reaction (Cp)* → CHCHCHCHCH* on Ni-terminated δ-Ni2Si(100) (axes b < a < c) by r²SCAN+rVV10//rev-vdW-DF2 (remark: the same calculation in rev-vdW-DF2 missed its lab check) → activation barrier from the adsorbed reactant 1.11 eV